Simulation summary

Ru(cyclo[CCHCHCHCH]) adsorbed on Ru/Si-terminated CsCl-type RuSi(110) precovered with 14.4 Si per nm² (slab area 0.97 × 10⁻¹⁴ cm² per cell) was studied in optB88-vdW//rev-vdW-DF2 (remark: the same calculation in rev-vdW-DF2 missed its lab check on clean surfaces; the surface itself rearranges; the layer rearranges into a higher form than its reference, and a lower one may exist; an adsorbed state may be short-lived), where its energy of formation from Ru(s), CH₄(g) and H₂(g) equals 5.27 eV and its adsorption energy penalty vs. the clean surface (positive = weaker binding) equals -1.03 eV.
Within DFT-PBEsol, B diffusing along the (112̄1)[11̄00] STGB of hcp Ru (remark: the same calculation in r2SCAN missed its lab check) is found to have a diffusion activation energy along [11̄00], including any defect formation of 1.18 eV, a diffusion activation energy along [112̄6̄], including any defect formation of 1.39 eV, an activation energy in the easiest direction minus the bulk value of -0.63 eV and a Q_gb − Q_v + E_seg (minimum over directions, E_seg < 0 for segregation) of -0.98 eV.
Within ωB97M-V/C-PCM//B3LYP-D4 with no outer waters and a literature proton hydration energy, the dissociation step [Sc(C₆H₄O₂)(H₂O)₄]⁺ = [Sc(C₆H₄O₂)(OH)(H₂O)₃] + H⁺ (aqueous) (ligand, in any protonation state: catecholate) (remark: the same calculation in ωB97M-V/SMD missed its lab check) is found to have an ionisation constant pKa at 25 °C of 2.6.
Within DD-r2SCAN, a Hf_Si-V_N pair in β-silicon nitride in P6₃/m, No. 176 (3-fold Si-coordinated N site, mean distance 1.74 Å, total magnetic moment 0 μB for q = -1 and 1 μB for q = -2, metastable configuration for q = -1) (remark: such values missed their lab check) is found to have a full width at half maximum of the emission band at 0 K for electron capture at charge -1 of 0.50 eV and a free-to-bound emission linewidth at 0 K (hole capture in charge state -2) of 0.51 eV.
Within DLPNO-CCSD(T)/CBS//B3LYP-D4 plus ωB97M-V/SMD solvation, the aqueous cleavage of the Si-H bond of SiH(GeH3)(OH)-H (a cluster model of SiGe) by F⁻ (3 further explicit waters, etchant at 1 mol/L, associative path) (remark: this method missed its lab check) is found to have a G_rel of the reactant complex (RC) at 25 °C, with the infinitely separated reactants set to zero of 13.6 kJ mol⁻¹, a relative free energy ΔG of the adduct IM1 at 25 °C (separated reactants taken as zero) of 35.2 kJ mol⁻¹, a ΔG of the second intermediate vs. separated reactants (bond broken, new group bound to the center, 25 °C) of 86.1 kJ mol⁻¹, a ΔG(TS3, 2 H transfers) vs. separated reactants at 25 °C of 91.3 kJ mol⁻¹ and a Gibbs energy ΔG of the post-reactive complex relative to the reactants at infinite separation (25 °C) of -48.5 kJ mol⁻¹.
The Cᵢ defect in indium(III) phosphide (BTE-RTA, T = 300 K, q = +2, n_def = 1e20 cm⁻³, carrier-phonon scattering not included) was studied in r2SCAN + T-matrix and Boltzmann transport (remark: this method missed its lab check on dopants that give free carriers; the defect's scattering is probably a little low), where its frequency at which the cumulative κ_L reaches 50% of its total equals 0.75 THz and its phonon MFP at 50% thermal conductivity accumulation equals 410 nm.
Within ωB97M-V//ωB97X-D3(BJ), the product complex of the gas-phase protolysis Nb(CH3O)5 + HI → Nb(CH3O)4I + CH3OH (singlet) (remark: not checked against measurements) is found to have a ΔH_298 with respect to the isolated reactants of -96.9 kJ mol⁻¹.
Within DFT-r2SCAN, Zn+Mo co-substituted rocksalt AlN (cation-site fractions: 25% Zn, 8.33% Mo) (zero stress, one Al₃₂Zn₁₂Mo₄N₄₈ special quasirandom structure (SQS)) (remark: the same calculation in r2SCAN+rVV10 missed its lab check; an electronic state is unsure; a structure has almost no gap, so the k-mesh may be too coarse) is found to have a total energy difference with respect to the wurtzite phase of 355.1 meV per formula unit.